Calculated properties

We ran PBE+D3(BJ) on a (100) slab of In₂CuAgS₄ (I4̄) (14.0 Å slab) and found that its electron affinity is 4.1 eV.
We ran HSE06@PBE on a (010) slab of Cd₄BeSe₂Te₃ (Cm) (6.5 Å slab) and found that its electron affinity is 3.6 eV.
When the (010) surface of H-LaBO3 (P21/m) (7.7 Å film) is calculated with HSE, the electron affinity is 2.0 eV.
We ran DFT-LDA on the (010) surface of Au2O3 (Fdd2) (6.4 Å film) and found that its electron affinity is 6.8 eV.
We ran GGA-PBEsol on a (112̄0) slab of Pb₃C₂Ge (P3m1) (5.9 Å slab) and found that its electron affinity is 3.8 eV.
We ran GGA-PBE on a (112̄0) slab of SnNaP (P6₃mc) (3.8 Å slab) and found that its electron affinity is 3.1 eV.
When a (112̄0) slab of Hg₂STe (P3m1) (8.8 Å slab) is calculated with GGA-PBE, the electron affinity is 4.3 eV.
We ran PBE+D3(BJ) on a nanosheet of W₂S₃Se (Cm) (thickness of 3 layers) (remark: doubtful) and found that its electron affinity is 3.5 eV.
We ran GGA-PBEsol on a (100) slab of Zn₃Hg₂MgO₆ (C2) (15.2 Å slab) and found that its electron affinity is 5.4 eV.
We ran GGA-PBEsol on a (112̄0) slab of Si₂GeSn (P3m1) (6.1 Å slab, dangling bonds saturated with H) and found that its electron affinity is 3.3 eV.
We ran HSE06@PBE on a nanosheet of Ga₂TeSe (R3m) (thickness of 3 layers) (remark: doubtful) and found that its electron affinity is 3.6 eV.
When a (110) slab of zinc blende SiGe (3.9 Å slab, dangling bonds saturated with H) is calculated with optB88-vdW, the electron affinity is 2.8 eV.